Calculated properties

monolayer BiTeI stacked on monolayer MoSe₂ by r2SCAN+rVV10 with HSE06 band edges → conduction band offset ΔE_c (positive if lower in the bottom layer) -1.489 eV
SnS on BiITe by r2SCAN+rVV10 with HSE06 band edges → conduction band offset ΔE_c (positive if lower in the bottom layer) 1.740 eV
InSe on Bi2Te2S by r2SCAN+rVV10 with HSE06 band edges → conduction band offset ΔE_c (positive if lower in the bottom layer) 0.973 eV
monolayer BiITe stacked on monolayer GaS by r2SCAN+rVV10 with HSE06 band edges → conduction band offset ΔE_c (positive if lower in the bottom layer) -1.214 eV
monolayer MoSe₂ stacked on monolayer Bi₂Te₃ by r2SCAN+rVV10 with HSE06 band edges → conduction band offset ΔE_c (positive if lower in the bottom layer) 1.306 eV
monolayer PbBi₂Te₄ stacked on monolayer BiTeBr by r2SCAN+rVV10 with HSE06 band edges (remark: unreliable, as it has next to no gap) → conduction band offset ΔE_c (positive if lower in the bottom layer) 0.554 eV
monolayer In2Se3-tet stacked on monolayer Bi₂Se₃ by r2SCAN+rVV10 with HSE06 band edges (remark: unreliable, as it has next to no gap) → conduction band offset ΔE_c (positive if lower in the bottom layer) 1.489 eV
monolayer GeS stacked on monolayer WSi₂N₄ by r2SCAN+rVV10 with HSE06 band edges → conduction band offset ΔE_c (positive if lower in the bottom layer) -0.078 eV
monolayer BiITe stacked on monolayer SnSe₂ by r2SCAN+rVV10 with HSE06 band edges → conduction band offset ΔE_c (positive if lower in the bottom layer) 0.241 eV
BiTeBr on WSe2 by r2SCAN+rVV10 with HSE06 band edges (remark: unreliable, as it has next to no gap) → conduction band offset ΔE_c (positive if lower in the bottom layer) -2.115 eV
monolayer HfS₂ stacked on monolayer Bi₂Te₂Se by r2SCAN+rVV10 with HSE06 band edges → conduction band offset ΔE_c (positive if lower in the bottom layer) 0.283 eV
monolayer PbI₂ stacked on monolayer SbI₃ by r2SCAN+rVV10 with HSE06 band edges → conduction band offset ΔE_c (positive if lower in the bottom layer) -0.295 eV
Bi2Se3 on InSe by r2SCAN+rVV10 with HSE06 band edges → conduction band offset ΔE_c (positive if lower in the bottom layer) -1.424 eV
monolayer GeBi₂Te₄ stacked on monolayer BiTeI by r2SCAN+rVV10 with HSE06 band edges (remark: unreliable, as it has next to no gap) → conduction band offset ΔE_c (positive if lower in the bottom layer) 0.529 eV
monolayer PdS₂ stacked on monolayer PtSeTe by r2SCAN+rVV10 with HSE06 band edges (remark: this method missed its lab check) → conduction band offset ΔE_c (positive if lower in the bottom layer) -0.210 eV
monolayer MoO₃ stacked on monolayer PtO₂ by r2SCAN+rVV10 with HSE06 band edges → conduction band offset ΔE_c (positive if lower in the bottom layer) -1.762 eV
HfNCl on BiITe by r2SCAN+rVV10 with HSE06 band edges → conduction band offset ΔE_c (positive if lower in the bottom layer) 0.621 eV
monolayer GaSe stacked on monolayer Bi₂Se₃ by r2SCAN+rVV10 with HSE06 band edges → conduction band offset ΔE_c (positive if lower in the bottom layer) 2.096 eV
monolayer Bi₂Te₂Se stacked on monolayer MoS₂ by r2SCAN+rVV10 with HSE06 band edges → conduction band offset ΔE_c (positive if lower in the bottom layer) -0.972 eV
BiITe on WSeS by r2SCAN+rVV10 with HSE06 band edges → conduction band offset ΔE_c (positive if lower in the bottom layer) -0.762 eV
monolayer GaS stacked on monolayer BiBrTe by r2SCAN+rVV10 with HSE06 band edges → conduction band offset ΔE_c (positive if lower in the bottom layer) 1.097 eV
monolayer Bi₂Te₃ stacked on monolayer MoSSe by r2SCAN+rVV10 with HSE06 band edges → conduction band offset ΔE_c (positive if lower in the bottom layer) -1.484 eV
monolayer PbBi₂Te₄ stacked on monolayer In2Se3-oct by r2SCAN+rVV10 with HSE06 band edges → conduction band offset ΔE_c (positive if lower in the bottom layer) 0.178 eV